{"compound": "8-cation-layer unsupported (100) slab of anatase TiO2 (space group I41/amd)", "system": "2×1 cell, with 2 × (3 O replaced by 2 N) on each face per 72 Å² cell", "method": "PBEsol on r²SCAN+rVV10 geometries", "remark": "not checked against measurements; these methods wrongly put other TiO2 phases below rutile", "energy above bulk rutile (P42/mnm) plus free NH3 and H2O at 0 K [meV per cation]": 688.7, "parent-crystal energy referenced to the bulk P42/mnm rutile phase [meV per cation]": -63.4}
{"compound": "GaP", "space_group": "F-43m", "system": "As on Ga's site at the Ga core of the 90° Shockley partial, Burgers vector 1/6⟨112⟩, line along ⟨110⟩, glide plane (111), core structure: glide set, with the double-period reconstruction, one defect per 15.4 Å of line", "method": "DFT (r2SCAN)", "distance between As and its closest neighboring atom at the core, charge +2 [Å]": 2.35, "Löwdin atomic charge of As at the dislocation core (defect charge state +2) [e]": 0.25, "separation between the most favourable binding site and the centre of the dislocation core in charge state +2 [Å]": 3.0, "excess Voronoi volume, in the undecorated dislocation core, of the lowest-energy site for defect charge +2 [%]": 4.7}